compound; system; functional; remark; ionization potential [eV]
CrFeBr₆; two-dimensional (2D) nanosheet, biaxial strain ε∥ = -1.6%; DFT (PBEsol); not the ground state; 6.23